1. cubic ZnTe [F4̄3m, no. 216], Ruᵢ, in the growth that favours it most, with chemical potentials relative to the elements of 0 eV for Ru: r2SCAN+rVV10 with HSE06 band edges (remark: a lower state may be missing; not checked against measurements) formation energy in the +2 charge state with the Fermi level at the valence band maximum 1.82 eV, formation energy in the +1 charge state with the Fermi level at the valence band maximum 2.16 eV, formation energy in the 0 charge state with the Fermi level at the valence band maximum 2.93 eV, formation energy in the -1 charge state with the Fermi level at the valence band maximum 5.14 eV, formation energy in the -2 charge state with the Fermi level at the valence band maximum 7.13 eV, formation energy in the -3 charge state with the Fermi level at the valence band maximum 10.44 eV
2. a-TiO₂, reaction Ti-O + NH3 → Ti-NH2 + H-O of one molecule with one Ti-O bond, at one 2.02 Å bond picked as typical, with the attacked Ti bonded to 6 O, and the leaving O to 3 Ti at angles of 109° and 129° to the bond, with the molecule beside it, before it reacts: r2SCAN+rVV10 (remark: a learned potential made the glass; other bonds change too) interatomic distance from the attacked Ti center to the leaving-group O 2.89 Å, internuclear distance r between the attacked titanium and the nitrogen of the attacking molecule 2.10 Å, N(molecule)–H(transferred) distance 1.02 Å, distance between the leaving-group oxygen and the transferring hydrogen 2.44 Å
3. oxygen vacancy (V_O) in amorphous gallium zinc oxide with Ga:Zn = 2:1, 168-atom sample no. 4, Fermi level at the conduction band minimum, against ½O2: r2SCAN meta-GGA (remark: a learned potential made the glass; not checked against measurements) E_form,min + E_mig (long-range), charge +2 4.56 eV
4. Mo2As3 [C2/m], r2SCAN structure, axes b < c < a: LAK ρ·λ (constant-MFP model, with ρ taken as 3/Tr σ) 36.4 ×10⁻¹⁶ Ω m²
5. methylated a-SiO₂ (SiOCH model) with 2.8 Si-CH₃ and 1.4 OH per nm², reaction O-H* + Si2H6 → O-SiH2(SiH3)* + H2, 1.45 nm² cell: r2SCAN+rVV10 (remark: one patch of a glass that a learned potential made; the slab may have a lower form) Bader net atomic charge of the reacting O at the saddle point -1.55 e, Bader net atomic charge of the reacting Si at the saddle point 2.20 e
6. gaseous Ti(SiH3)F3: ωB97X-D3(BJ) permanent dipole moment 0.55 D
7. amorphous InGaZnO_x (In/Ga/Zn molar ratio 1/1/2), O atom (bonded to 2 Ga and 1 Zn; 3.94 Å from the defect) at interstitial H (charge -1; as a hydroxyl; nearest metals Zn at 2.6 Å, Zn at 2.6 Å, Ga at 2.6 Å, Ga at 2.6 Å and In at 2.9 Å): r2SCAN meta-GGA (remark: such values missed their lab check; a learned potential made the glass; metals trap two of the electrons, and in HSE06 such forms are almost never as stable as charge +1; includes a lasting rearrangement of the glass) nuclear quadrupole coupling constant C_Q of ¹⁷O 3.82 MHz, asymmetry parameter of the nuclear quadrupole interaction 0.75
8. reaction MoO2Br2* + SiH3* → MoO2Br* + SiH3Br* on Si-terminated hexagonal MoSi2(10-11): harmonic transition-state theory on optB88-vdW//rev-vdW-DF2 (remark: the same calculation in rev-vdW-DF2 missed its lab check on barriers) log10 of the forward rate constant in s⁻¹ at 200 °C, per site at unit coverages -1.9, log10 of the forward rate constant in s⁻¹ at 300 °C, per site at unit coverages 0.7, log10 of the forward rate constant in s⁻¹ at 400 °C, per site at unit coverages 2.5, log₁₀(k_−1/s⁻¹), reverse step, per site with θ = 1 for each reacting adsorbate, T = 300 °C 3.5